## reduced-density amorphous InGaZnO4 (ρ = 5.24 g cm⁻³), In atom (bonded to 5 O; 3.25 Å from the defect) at an O vacancy holding two H (charge 0; as two H on metals; the missing O was bonded to 2 Ga and 2 Zn; nearest metals Ga at 1.8 Å, Zn at 2.1 Å, Ga at 2.7 Å, Zn at 2.7 Å and Zn at 3.6 Å)
r2SCAN results
remark: not checked against measurements; a learned potential made the glass; includes a lasting rearrangement of the glass; with the core hole its sign may differ
In 1s binding energy shift in the initial-state approximation, relative to the In mean in the pristine film: -0.30 eV
ΔE_B(In 1s, initial state) with respect to the same site in the defect-free cell: 0.11 eV